{"compound": "C12H6N4O2Zn", "space_group": "Pc", "method": "r²SCAN and r²SCAN+rVV10", "wavenumber of the highest-lying longitudinal polar phonon [cm⁻¹]": 3192}
{"compound": "BeGeSb₂", "space_group": "I4̄2d", "method": "r²SCAN and r²SCAN+rVV10", "wavenumber of the highest-lying longitudinal polar phonon [cm⁻¹]": 507}
{"compound": "MgSeO₄", "space_group": "Pnma", "method": "DFT (r2SCAN)", "wavenumber of the highest-lying longitudinal polar phonon [cm⁻¹]": 990}
{"compound": "SrS₂O₆", "space_group": "R3", "method": "r²SCAN and r²SCAN+rVV10", "wavenumber of the highest-lying longitudinal polar phonon [cm⁻¹]": 1300}